When Zn7Rh2 (space group P-31m) is calculated with r²SCAN+SOC, the volume is 13.9 Å³/atom. We ran optB88-vdW on SnPtS2Se2 (space group C2/m) and found that its hole mass (harmonic mean over directions) is 0.403 m_e. We ran WC on VWCu2 (space group Cmmm) and found that its density of states within about 0.2 eV of the Fermi level is 1.128 states/eV per atom and its mean Fermi velocity is 3.188 10⁵ m/s. We ran DFT-r2SCAN on Au2CdI4 (space group I-42m) and found that its hole mass (harmonic mean over directions) is 0.448 m_e. We ran DFT-PBEsol on Al7P2Sb5 (space group R3m) (remark: doubtful) and found that its lattice thermal conductivity along the c axis at 300 K is 15.27 W/(m K). We ran mBEEF on BaSrSn2Te4 (space group P2/m) and found that its calculated band gap is 1.49 eV. We ran mBEEF on LaLuP2 (space group P4/mmm) and found that its density of states within about 0.2 eV of the Fermi level is 0.032 states/eV per atom. When CdSnO3 (space group P21/m) (-0.75% uniaxial strain along [010]) is calculated with r²SCAN-L, the energy relative to the unstrained cell is 0.560 meV/atom and the uniaxial stress, positive in tension is -1.271 GPa.